Simulation summary

* Ag2ZnSiSeTe3 in Cm: TASK (remark: doubtful) effective mass of electrons 0.16 m0
* Mg₆Te₅Se in C2/m, No. 12, +2.4% [001]/[010] shear strain: r2SCAN (remark: doubtful) effective mass of electrons 0.24 m0
* C₇H₅NO₅ in P-1, No. 2, (100) in-plane biaxial strain of +1.6%: r²SCAN+rVV10 (remark: doubtful) effective mass of electrons 3.54 m0
* LaZrNO2 in Pmma: r2SCAN effective mass of electrons 0.55 m0
* Pb₂H₆Zn in P2₁/c, No. 14: optB88-vdW effective mass of electrons 0.38 m0
* CH₇P₇O₄ in Pc, No. 7, biaxially strained by +2% in the (100) plane, cell otherwise fixed: r²SCAN+D3(BJ)-ATM effective mass of electrons 2.50 m0
* corundum-type Mg₄Ta₂O₉, at 3 GPa: PBEsol effective mass of electrons 1.10 m0
* SnZrO₃ in Amm2, No. 38: WC effective mass of electrons 0.36 m0